First-principles data

With DFT-r2SCAN, we obtain for Sc2FeAl3 (P63/mmc) a free-carrier plasma frequency of 2.04 eV, a √⟨v_F²⟩ of 2.00 ×10⁵ m/s, a ρ$_{0}$ × λ of 25.4 ×10⁻¹⁶ Ω m², a min. plasma freq. of 1.87 eV, a largest intraband plasma frequency of 2.35 eV and a ρ × λ (best axis) of 20.0 ×10⁻¹⁶ Ω m². With DFT-r2SCAN, we obtain for Ruddlesden–Popper K3Cd2F7 (I4/mmm) a calculated E$_{g}$^dir of 5.38 eV. Calculations on orthorhombic Ti$_{2}$Pt$_{3}$Al (Cmmm, orthorhombic) with DFT-r2SCAN yield a free-carrier plasma frequency of 2.56 eV, a √⟨v_F²⟩ of 2.36 ×10⁵ m/s, a ρ$_{0}$ × λ of 20.5 ×10⁻¹⁶ Ω m², a min. plasma freq. of 2.48 eV, a largest intraband plasma frequency of 2.64 eV and a ρ × λ (best axis) of 19.6 ×10⁻¹⁶ Ω m². Calculations on hexagonal YCo$_{3}$B$_{2}$ (P6/mmm, hexagonal) with DFT-r2SCAN yield an Y 4d PDOS at E$_{F}$ (states/eV/Y atom) of 0.20, a Co 3d PDOS at E$_{F}$ (states/eV/Co atom) of 0.40 and a B 2p PDOS at E$_{F}$ (states/eV/B atom) of 0.18.